We ran PBEsol + defect scattering theory on Pt2Si (I4/mmm, No. 139) (remark: not checked against measurements; this defect holds the excess only above a site fraction of about 1e-04 at 400 °C; spin-orbit coupling would change it) and found that its residual resistivity per at.% excess Si in the dilute limit, with Si_Pt antisite defects is 18.9 micro-ohm cm.